Computed values

## AlMgSi3Sr (space group P3m1)
vdW-DF2 results
heat of formation: 0.0 eV/atom

## NiRe2O8 (space group P-3m1), sheet, 1 layer
r2SCAN+rVV10 results
mean distance to the closest neighbouring atom: 1.745 Å
thickness between the outermost atoms: 6.837 Å
unit-cell parameter a: 5.664 Å

## Lu2O2Se(11-20) (space group P6_3/mmc), slab thickness = 7.4 Å
SCAN+rVV10 results
ionization energy: 5.3 eV

## Ag3CoNi4 (space group Cmmm)
PBEsol results
heat of formation: 0.3 eV/atom